According to DFT-HSE06, interstitial O near the interface of SiO2 on the polar faces of 4H-SiC (model 3) (1.0 Å into the amorphous SiO2 from interface 1, the Si face, (0001), of 4H-SiC against SiO2, bonded to 2 Si at charge 0, bonded to 2 Si at charge -2) (remark: one site in one model; a metastable level; its rebonding leaves an atom further out short of a bond; the defect moves or rebonds away from this site; this method missed its lab check) has a transition level above valence band of 4H-SiC (-1/-2) of 2.99 eV, a transition level below conduction band of 4H-SiC (-1/-2) of 0.14 eV, a transition level above valence band of amorphous SiO2 (-1/-2) of 5.55 eV and a transition level below conduction band of amorphous SiO2 (-1/-2) of 1.92 eV.
According to DFT-r2SCAN, a vacancy on an O site with H incorporated, near the interface of Al2O3 on 4H-SiC(0001) (depth 0.8 Å in a-Al2O3 from interface 1, on Si-face 4H-SiC (0001)) (remark: one site in one model; a metastable level in HSE06; the passivant doesn't stay bonded at the defect; the same calculation in HSE06 missed its lab check) has a transition level above valence band of 4H-SiC (+3/+2) of 0.36 eV.